First-principles data

Q: What does PET-OMat-S (machine-learned potential) give for Pd2GeSi (space group Pm)?
A: The cell volume per atom is 15.3 Å3/atom.

Task: estimate the MACE-MPA-0 (machine-learned potential) result for Cr4CN3 (space group Pm-3m) (remark: not the ground state).
Answer: isotropic shear modulus μ (Hill approximation) 101.4 GPa, aggregate Young's modulus Y (VRH) 262.8 GPa, C11 448.2 GPa, C12 98.16 GPa, C44 69.20 GPa and polycrystalline Poisson's ratio ν (Hill average) 0.296